Calculated properties

La2GeS in I41/amd was studied in r2SCAN+rVV10, where its D_calc equals 5.67 g/cm^3, its energy above the convex hull of competing phases equals -3 meV/atom, its cohesive energy per atom equals 5.66 eV per atom and its density of states at the Fermi level equals 0.21 per eV per atom.
Within r2SCAN meta-GGA, BaNi2(AsO4)2 in R-3 is found to have a D_calc of 5.28 g/cm^3, an energy above the convex hull of competing phases of -30 meV/atom and a cohesive energy per atom of 4.81 eV per atom.
Within r2SCAN meta-GGA, Fe2CoLi3O6 in C2/m is found to have a D_calc of 4.58 g/cm^3 and a cohesive energy per atom of 4.80 eV per atom.
Within r2SCAN meta-GGA, Cd2AuMg3 in Cmmm is found to have a D_calc of 7.01 g/cm^3, an energy above the convex hull of competing phases of 18 meV/atom, a cohesive energy per atom of 2.06 eV per atom and a density of states at the Fermi level of 0.28 per eV per atom.
Cu8InSn3S12 in P1 was studied in B3LYP, where its D_calc equals 4.41 g/cm^3 and its energy above the convex hull of competing phases equals 12 meV/atom.
CoNi8Zn7O16 in R-3m was studied in r2SCAN+U, where its D_calc equals 6.83 g/cm^3 and its energy above the convex hull of competing phases equals 55 meV/atom.
Ba15MnSn8Te24 in P1 was studied in HSEsol, where its D_calc equals 5.37 g/cm^3 and its energy above the convex hull of competing phases equals 70 meV/atom.
Within r2SCAN meta-GGA, Co6ZrY in R3m is found to have a D_calc of 7.94 g/cm^3, an energy above the convex hull of competing phases of 84 meV/atom, a cohesive energy per atom of 4.86 eV per atom and a density of states at the Fermi level of 1.15 per eV per atom.
Mg2Zr3TiC2 in R3m was studied in r2SCAN meta-GGA, where its D_calc equals 4.54 g/cm^3, its energy above the convex hull of competing phases equals 34 meV/atom, its cohesive energy per atom equals 5.58 eV per atom and its density of states at the Fermi level equals 0.39 per eV per atom.
Mg2VO4Cl in Pbcm was studied in r2SCAN meta-GGA, where its D_calc equals 2.79 g/cm^3, its energy above the convex hull of competing phases equals 46 meV/atom and its cohesive energy per atom equals 5.26 eV per atom.
Within r2SCAN meta-GGA, GeNbSe in P4/nmm is found to have a D_calc of 6.80 g/cm^3, an energy above the convex hull of competing phases of 122 meV/atom, a cohesive energy per atom of 4.85 eV per atom and a density of states at the Fermi level of 0.42 per eV per atom.
NbScPr2O7 in Imma was studied in HSE06 hybrid DFT, where its D_calc equals 5.93 g/cm^3 and its energy above the convex hull of competing phases equals 27 meV/atom.